First-principles data

| crystal | symmetry | system | functional | remark | result |
|---|---|---|---|---|---|
| NaMg2AlS4 | I-42m, #121 | - | DSH | - | calculated band gap 5.5 eV |
| iron monoaluminide (FeAl) | Imma, #74 | +1% biaxial strain in the (001) plane | PET-OMat-S (machine-learned potential) | - | lowest optical phonon at the zone centre (negative if imaginary) 156.7 cm⁻¹ |
| LaMnSbO6 | P312, #149 | - | r²SCAN | - | lowest optical phonon at the zone centre (negative if imaginary) 120.4 cm⁻¹ |
| Rb2Ag2SeTe | P-6m2, #187 | -3% biaxial strain in the (10-10) plane, other dimensions held | vdW-DF3-opt2 | - | calculated band gap 0.0 eV |
| TiCu3 | Pm-3m, #221 | - | DFT-LDA | doubtful | lowest optical phonon at the zone centre (negative if imaginary) 128.6 cm⁻¹ |
| SrTi2Ir3 | P4/mmm | on the lattice of LaTi2Ir3 | r²SCAN | - | mean distance to the nearest neighbour 2.681 Å; mean distance from the Sr site to its 12 nearest neighbours 3.195 Å |
| InAlWO6 | P-31c | - | MACE-MPA-0 (machine-learned potential) | without LO-TO splitting | highest zone-center phonon frequency 785 cm⁻¹ |
| AgYTe2 | R3m, #160 | - | PET-OMat-S (machine-learned potential) | - | elastic constant C44 1.43 GPa; Poisson's ratio (Hill average) 0.335; longitudinal speed of sound in a polycrystal 1.891 km/s; transverse speed of sound in a polycrystal 0.941 km/s; elastic Debye temperature 93.03 K |
| LaRu2GeAs | I4mm | - | HSE | - | density of states within about 0.2 eV of the Fermi level 0.331 states/eV per atom; shear modulus (Hill average) 85.73 GPa; Young's modulus (Hill average) 212.2 GPa; elastic constant C11 273.4 GPa; elastic constant C12 98.06 GPa; elastic constant C13 78.61 GPa |
| lanthanum orthoantimonate (LaSbO4) | I4_1/a, #88 | - | DD-RSH-CAM | - | calculated band gap 6.1 eV |
| Sn2GeSi6C | Cm, #8 | - | GGA-PBEsol | - | volume 21 Å³ per atom |
| GaAlB2N4 | Amm2, #38 | -2.25% biaxial strain in the (001) plane | r²SCAN | - | volume 8 Å³ per atom |